First-principles data

When Nb3Mo2Ru [Cmmm] is calculated with r2SCAN, the R at λ = 450 nm is 58 %, the R at λ = 550 nm is 62 %, the R at λ = 633 nm is 65 % and the R at λ = 650 nm is 66 %.
We ran r2SCAN on Au3Sb [Pm-3m, #221] and found that its R at λ = 450 nm is 67 %, its R at λ = 550 nm is 65 %, its R at λ = 633 nm is 68 % and its R at λ = 650 nm is 68 %.
We ran r2SCAN on La3Zn4Sn4 [C2/m] and found that its R at λ = 450 nm is 53 %, its R at λ = 550 nm is 51 %, its R at λ = 633 nm is 51 % and its R at λ = 650 nm is 52 %.
When Ca3P4Pd7 [C2/m, #12] is calculated with r2SCAN, the R at λ = 450 nm is 41 %, the R at λ = 550 nm is 43 %, the R at λ = 633 nm is 45 % and the R at λ = 650 nm is 45 %.